crystal & symmetry & system & theory & remark & result \\
\hline
VN & P-6m2 & Ir on N's site, rich limits set by the pure elements or spontaneous vacancies, ignoring other compounds & RPBE on r2SCAN geometries & not checked against measurements; may not be converged with the cell's size & solution energy (V-rich, Ir from bulk Ir) 6.94 eV; solution energy (N-rich, Ir from bulk Ir) 8.88 eV \\
HfN & Fm-3m & Ir migration by the vacancy mechanism, on Hf's site, paired with a vacancy of Hf & PBEsol on r2SCAN geometries & not checked against measurements; activation energies built on it missed their lab check & migration barrier (in all three dimensions) 2.88 eV; top of the highest hop in which the guest moves (above the lowest guest-vacancy pair) 0.83 eV \\
HfSiO4 & I41/amd & pair made of a Si antisite on the Hf site and an O vacancy, charge +1, spin 1/2, about Cs symmetry, nucleus: O with 1 Si at 1.62 Å and 2 Hf at 2.12 to 2.28 Å, 1.62 Å from the atom with the most spin, mean of 2 alike & r2SCAN on HSE06 geometries & this charge is never the stable one & quadrupole coupling eQVzz/h of ¹⁷O -2.91 MHz; net spin on the atom (in its Voronoi cell) 0.055 electrons \\
gaseous Ti(CF3)4 & - & name: tetrakis(trifluoromethyl)titanium & r2SCAN-D4//ωB97X-D3(BJ) & not checked against measurements & vertical ionization energy 10.68 eV; vertical electron affinity 2.76 eV; adiabatic electron affinity 3.50 eV; anion vertical detachment energy 3.91 eV \\
OH/4H-SiC(0001) (1 ML, Si on-top sites) & - & band of the antisymmetric Hf-N stretch of N bonded to two C and Hf (mixed with the skeletal bend at N bonded to two C and Hf; rock of CH3 bonded to N; one mode per cell) at the reacting site after the step O-H* + Hf(NMe2)4 → O-Hf(NMe2)3* + HNMe2, 1.0 nm² surface cell & rev-vdW-DF2 & an idealized termination; the product may have lower forms; less sure, as it couples to atoms that were held & harmonic wavenumber 510 cm-1 \\
wet-etch step in which aqueous OH⁻ breaks the Ge-Si bond of the SiGe cluster model Ge(SiH3)(OH)F-SiH3 & - & 3 added explicit waters, c(etchant) = 1 mol/L, along the associative path & ωB97M-V/SMD//B3LYP-D4 & this method missed its lab check & Gibbs energy of the reactant complex relative to the separated reactants (25 °C) -0.5 kJ/mol; Gibbs energy of the first transition state relative to the separated reactants (Ge-O forms and H transfer, 25 °C) 14.6 kJ/mol; Gibbs energy of the first intermediate relative to the separated reactants (adduct, 25 °C) -16.9 kJ/mol; Gibbs energy of the second transition state relative to the separated reactants (Ge-Si breaks, 25 °C) 69.0 kJ/mol; Gibbs energy of the second intermediate relative to the separated reactants (with the bond broken and a new group on the center, 25 °C) 64.0 kJ/mol; Gibbs energy of the third transition state relative to the separated reactants (H transfer, 25 °C) 71.8 kJ/mol \\
W & Im-3m & Mo randomly substituted for W, concentration of 25.0 per 100 host sites & GGA-PBEsol & - & typical distance from Mo to the nearest Mo 2.72 Å; typical distance from Mo to the nearest W 2.71 Å; typical distance from W to the nearest W 2.71 Å \\
bare Ni(111) surface & - & ordered monolayer of the alcohol C4H10O (R-OH → RO* + ½ H2, R = butyl), molecular coverage 3.85 nm⁻², 1 per periodic cell & rev-vdW-DF2 & this kind of calculation missed its lab check; such tilts were far too large & tilt of the tails from the surface normal 62 degrees \\
Mo & Im-3m & ordered alloy with titanium at a site fraction x = 1/16 on the molybdenum sublattice, neutral Mo15Ti supercell, space group Pm-3m, uniaxial tension along [100], transverse stresses relaxed & RPBE & not checked against measurements; earlier instabilities weren't tested; too small to tell from the k-mesh's error & change in the ideal tensile strength from the pure host's -0.3 % \\
monoclinic Ga2O3 & - & pair made of a Zn substitutional on Ga and a Zn substitutional on Ga, most stable geometry for each charge state & DD-r2SCAN & not checked against measurements & lowest principal value of the elastic dipole (positive if it expands the crystal) (charge 0) 3.4 eV; middle principal value of the elastic dipole (positive if it expands the crystal) (charge 0) 8.3 eV; highest principal value of the elastic dipole (positive if it expands the crystal) (charge 0) 16.3 eV \\
Si on Ga's site with added H near the interface of Si3N4 on the polar faces of GaN & - & 0.8 Å into the GaN from interface 1, the Ga face, (0001), of GaN against Si3N4 & TASK & one site in one model; its depth differs with its charge; the same calculation in HSE06 missed its lab check & transition level above valence band of GaN (+2/0) 2.19 eV \\
bare Rh(111) surface & - & ordered monolayer of the phosphonic acid C10H6F17O3P (R-PO(OH)2 → RPO3* + H2, R = 1H,1H,2H,2H-perfluorodecyl) & rev-vdW-DF2 & this kind of calculation missed its lab check & packing density with the lowest energy per molecule (out of 2.3, 2.68 and 3.22) 3.22 molecules/nm² \\